First-principles data

## Ge vacancy defect near the (001) Ge/GeO$_2$ interface, 0.1 Å from interface 2 in a-GeO$_2$, coordinated by 1 Ge and 3 O
HSE06 hybrid DFT results
remark: one site in one model
net magnetic moment (spin only) in charge state 0: 0.00 μ_B
closest O···Ge approach across the vacancy at charge state 0: 1.78 Å